Computed values

compound	symmetry	method	remark	enthalpy of formation [eV per atom]	measured
AgAu₃La₂	No. 25	MACE-MPA-0 (machine-learned potential)	-	-0.7	-
ZrAgInSn	Pmmm	hybrid DFT (HSE06)	doubtful: it includes the strain energy of another functional's geometry	-0.3	-
La2Rh3Ge	R-3m	OFR2	doubtful: it includes the strain energy of another functional's geometry	-0.8	-
BN	F-43m	hybrid DFT (HSE06)	doubtful: it includes the strain energy of another functional's geometry	-1.3	formation enthalpy -266.1 kJ/mol (cubic (c-BN), 298 K)
Be2ZnCdS4	Pc	WC	doubtful: it includes the strain energy of another functional's geometry	-0.9	-
BeZnGeTe4	I-4	WC	-	-0.2	-
Cd2Zn3O5	I-4m2	r²SCAN+rVV10	doubtful: it includes the strain energy of another functional's geometry	-1.4	-
GaAlAg₂S₄	No. 82	PET-OMAD-S (machine-learned potential)	-	-0.6	-